Simulation summary

1. amorphous InGaZnO4, In atom (bonded to 5 O; to 6 O without the defect; 2.56 Å from the defect) at an O vacancy holding two H (charge 0; as two H on metals; the missing O was bonded to 3 In and 1 Ga; nearest metals Ga at 1.7 Å, In at 2.1 Å, In at 2.3 Å, In at 2.6 Å and Zn at 3.4 Å): r²SCAN (remark: not checked against measurements; a learned potential made the glass; with the core hole its sign may differ) initial-state In 1s binding-energy shift (relative to its element's mean in the defect-free film) 0.66 eV, initial-state In 1s binding-energy shift (relative to the same atom without the defect) 0.24 eV
2. amorphous In-Ga-O with In:Ga = 1:1, In atom (neighbours O at 2.09, 2.10, 2.19 and 2.19 Å; H at 1.79 Å; nearest metal In at 3.25 Å; 1.79 Å from the defect) at an O vacancy holding one H (charge -1; as H on metal; the missing O was bonded to 3 In; nearest metals In at 1.7 Å, In at 1.9 Å, In at 2.4 Å, Ga at 3.4 Å and In at 3.4 Å): r²SCAN (remark: not checked against measurements; a learned potential made the glass; metals trap two of the electrons, and in HSE06 such forms are almost never as stable as charge +1; without the cell's charged background, about 0.2 eV higher per unit of positive charge; with the core hole its sign may differ) initial-state In 1s binding-energy shift (relative to its element's mean in the defect-free film) -0.55 eV, initial-state In 1s binding-energy shift (relative to the same atom without the defect) -0.18 eV
3. amorphous In-Ga-Zn oxide (In:Ga:Zn = 3:1:2), In atom (bonded to 5 O; 3.70 Å from the defect) at an O vacancy holding one H (charge +1; as H on metal; the missing O was bonded to 1 In, 1 Ga and 2 Zn; nearest metals Zn at 2.0 Å, Zn at 2.0 Å, In at 2.5 Å, Ga at 2.9 Å and Ga at 3.2 Å): r²SCAN (remark: not checked against measurements; a learned potential made the glass; without the cell's charged background, about 0.2 eV higher per unit of positive charge; with the core hole its sign may differ) initial-state In 1s binding-energy shift (relative to its element's mean in the defect-free film) 0.09 eV, initial-state In 1s binding-energy shift (relative to the same atom without the defect) -0.20 eV
4. amorphous phase of In-Ga-Zn-O with 10:1:1 cation stoichiometry, In atom (bonded to 5 O; to 6 O without the defect; 2.54 Å from the defect) at an O vacancy (charge +2; the missing O was bonded to 3 In; nearest metals In at 2.1 Å, In at 2.3 Å, In at 2.5 Å, In at 2.9 Å and In at 3.4 Å): r²SCAN (remark: not checked against measurements; a learned potential made the glass; without the cell's charged background, about 0.2 eV higher per unit of positive charge; with the core hole its sign may differ) initial-state In 1s binding-energy shift (relative to its element's mean in the defect-free film) 0.10 eV, initial-state In 1s binding-energy shift (relative to the same atom without the defect) 0.20 eV
5. amorphous In-Ga-O with In:Ga = 1:2, In atom (bonded to 5 O; 2.58 Å from the defect) at interstitial H (charge +1; as a hydroxyl; nearest metals Ga at 2.5 Å, In at 2.6 Å, In at 2.6 Å, In at 2.9 Å and In at 2.9 Å): r²SCAN (remark: not checked against measurements; a learned potential made the glass; includes a lasting rearrangement of the glass; without the cell's charged background, about 0.2 eV higher per unit of positive charge; with the core hole its sign may differ) initial-state In 1s binding-energy shift (relative to its element's mean in the defect-free film) 0.26 eV, initial-state In 1s binding-energy shift (relative to the same atom without the defect) -0.11 eV
6. amorphous phase of In-Ga-Zn-O with 4:2:3 cation stoichiometry, In atom (bonded to 5 O; to 6 O without the defect; 2.47 Å from the defect) at an O vacancy (charge +2; the missing O was bonded to 2 In, 1 Ga and 1 Zn; nearest metals Ga at 2.0 Å, In at 2.1 Å, In at 2.5 Å, Zn at 2.6 Å and Zn at 3.2 Å): r²SCAN (remark: not checked against measurements; a learned potential made the glass; without the cell's charged background, about 0.2 eV higher per unit of positive charge; with the core hole its sign may differ) initial-state In 1s binding-energy shift (relative to its element's mean in the defect-free film) -0.43 eV, initial-state In 1s binding-energy shift (relative to the same atom without the defect) 0.35 eV
7. amorphous In2O3, In atom (bonded to 5 O; 3.92 Å from the defect) at an O vacancy holding two H (charge +2; as one H on metal and a hydroxyl; the missing O was bonded to 4 In; nearest metals In at 2.0 Å, In at 2.1 Å, In at 2.7 Å, In at 2.8 Å and In at 3.8 Å): r²SCAN (remark: not checked against measurements; a learned potential made the glass; without the cell's charged background, about 0.2 eV higher per unit of positive charge; with the core hole its sign may differ) initial-state In 1s binding-energy shift (relative to its element's mean in the defect-free film) 0.06 eV, initial-state In 1s binding-energy shift (relative to the same atom without the defect) 0.05 eV
8. amorphous In-Ga-Zn oxide (In:Ga:Zn = 5:1:3), In atom (bonded to 6 O; 3.96 Å from the defect) at an O vacancy holding one H (charge +1; as H on metal; the missing O was bonded to 3 In and 1 Zn; nearest metals Zn at 1.8 Å, In at 2.2 Å, In at 2.3 Å, In at 2.5 Å and In at 3.6 Å): r²SCAN (remark: not checked against measurements; a learned potential made the glass; without the cell's charged background, about 0.2 eV higher per unit of positive charge; with the core hole its sign may differ) initial-state In 1s binding-energy shift (relative to its element's mean in the defect-free film) 0.40 eV, initial-state In 1s binding-energy shift (relative to the same atom without the defect) 0.38 eV